Calculated properties

P on Si's site with added H near the interface of HfO2 on Si(001), 8.5 Å into the Si from interface 1, the upper (001) face of Si against HfO2 by hybrid DFT (HSE06) (remark: one site in one model; the passivant doesn't stay bonded at the defect; not checked against measurements) => passivation reaction energy ΔEr (products minus reactants, H2 molecules as the atom reservoir, EF at mid-gap of Si) 1.19 eV
extra H atom at the dangling bond of a C atom bound to three Si atoms near the interface in model 3 of SiO2 on the (0001) and (000-1) faces of 4H-SiC, 0.9 Å into the 4H-SiC from interface 2, the C face, (000-1), of 4H-SiC against SiO2 by DFT (r2SCAN) (remark: one site in one model; a lower structure may be missing; the same calculation in HSE06 missed its lab check) => passivation energy (negative if exothermic) relative to molecular H2, for EF at the 4H-SiC mid-gap -2.10 eV
Si-site vacancy with 4 H atoms added, near the interface of SiO2 on (001) Si0.75Ge0.25 strained to Si, 3.5 Å into the Si0.75Ge0.25 from interface 1 by hybrid DFT (HSE06) (remark: one site in one model; a nearby site is lower; a lower state of another sort isn't counted; includes a wider rearrangement of the stack; not checked against measurements) => energy of reaction for passivation, with the atomic chemical potential fixed by H2 molecules and EF at the centre of the Si0.75Ge0.25 band gap (negative if energy is released) -2.84 eV